Calculated properties

r2SCAN predicts that Li8Ti16B40H2Cl (No. 166) has a G of 112 GPa and a tensile modulus of 271 GPa. r²SCANh gives MoIn26SnP26 (No. 216) (remark: the magnetic order is undecided) a magnetic moment of 0.04 Bohr magnetons per atom. r²SCAN+U predicts that Mg3Ge3V2O12 (No. 24) has a formation energy of -2.44 eV atom⁻¹. r2SCAN gives adelite CaMg(AsO4)(OH) a bulk modulus K of 94 GPa. r2SCAN gives Lu7AgGe4O20 (No. 2) a formation energy of -2.81 eV atom⁻¹. r2SCAN gives Ba2ZnGa (No. 11) a density of 4.94 g/cm^3, a decomposition energy (negative if stable) of 6 meV/atom, an energy of cohesion of 2.43 eV atom⁻¹ and a density of states at the Fermi energy of 0.71 per eV per atom. r2SCAN gives Mn8CoNiPt6 (No. 40) a density of 12.78 g/cm^3, a decomposition energy (negative if stable) of 44 meV/atom, an energy of cohesion of 4.92 eV atom⁻¹ and a density of states at the Fermi energy of 0.24 per eV per atom. HSE06 predicts that AlSi2As (No. 122) has a calculated min. direct gap of 1.25 eV and a calculated energy gap including spin-orbit interaction of 1.01 eV.